Calculated properties

| Compound | Space group | Case | Method | E_vac − E_CBM [eV] | observed |
|---|---|---|---|---|---|
| W2MoS6 | Cm | two-dimensional crystal, 1-layer-thick film | AM05 | 4.18 | - |
| Sc3InN4 | C2/m | (010) surface, 6.5 Å film | optB88-vdW | 3.20 | - |
| GeSi2C2Sn | Cm | (010) facet, slab thickness = 3.4 Å | r2SCAN | 3.60 | - |
| MgZnTe2 | Pmn21 | (100) surface, 8.9 Å film | LDA+U | 3.63 | - |
| α-Ga2O3 | R-3c | (0001) facet, slab thickness = 9.0 Å | HSE06@PBE | 3.61 | Ga2O3 (C2/m): electron affinity = 4 eV (approximate) |
| Ga2AlSb3 | Imm2 | (100) surface, 4.3 Å film | r2SCAN | 3.78 | - |
| AgGaNBr | R3m | (11-20) facet, slab thickness = 6.7 Å | PBE+D3 | 4.77 | - |
| GeCrTe3 | R-3 | two-dimensional crystal, thickness of 2 layers | LDA | 4.89 | - |
| ZnSiN2 | P3m1 | (11-20) facet, slab thickness = 6.1 Å | r2SCAN | 3.83 | - |
| ordered Mg0.75Zn0.25O | C2/m | (010) facet, slab thickness = 6.0 Å | HSE06 | 2.81 | - |
| PbSeO3 | P21/m | (001) facet, slab thickness = 6.4 Å | PBE | 2.25 | - |
| CdTe | - | (110) facet, slab thickness = 9.4 Å | HSE06@PBE | 3.69 | CdTe (zinc blende, F-43m): electron affinity = 4.28 eV (300 K) |
| GaAlO3 | R3c | (11-20) facet, slab thickness = 9.8 Å | PBEsol | 4.79 | - |
| ilmenite CdSnO3 | - | (0001) facet, slab thickness = 10.0 Å | PBE | 4.67 | - |
| TiO2(B) | - | (110) facet, slab thickness = 10.7 Å | HSE06 | 3.98 | TiO2 (phase not stated): electron affinity = 4.8 eV (single crystal, (110) face, derived from measured work function minus bulk Fermi level depth, UPS and conductivity) |
| InGaAlAs3 | Imm2 | (010) facet, slab thickness = 4.1 Å | PBEsol | 3.90 | - |